| Formula | Space group | Theory | Calculated band gap [eV] |
|---|---|---|---|
| ordered Zr$_{0.25}$Ti$_{0.75}$O$_2$ | Immm | B3LYP | 3.8 |